Computed values

## SrCaCuO2Cl2 in I4mm
HSE06 results
calculated minimum direct band gap: 3.69 eV

## BaCuSn in C2/m
r2SCAN results
ΔE_f: -0.47 eV/atom

## Pd3Au2Zn4 in C2/m
r2SCAN results
G-modulus: 39.4 GPa
elastic modulus (E): 109 GPa
Poisson ratio: 0.38
crystal density: 12.2 g/cm3
hydrostatic bulk modulus: 149 GPa
universal anisotropy index A^U: 3.1

## Y2S3 in R-3c
r²SCAN+rVV10 shifted to the HSE06 gap results
long-wavelength refractive index: 2.33
electronic dielectric constant: 5.45
589 nm refractive index: 2.46
optical birefringence (λ → ∞): 0.032
Δn(589 nm): 0.037
constringence: 14
observed: Y2S3 (P21/m): refractive index = 2.61 (at 589 nm, only one index listed)